First-principles data

ScAlN2 (P-4m2), at 1.5 GPa by PBEsol → unit-cell parameter a 3.244 Å, unit-cell parameter c 4.636 Å, density 3.401 g/cm3, mean nearest-neighbour distance 1.961 Å, shortest Al–neighbor distance in the first coordination shell 1.927 Å, longest Al–neighbour distance in the first coordination sphere 1.927 Å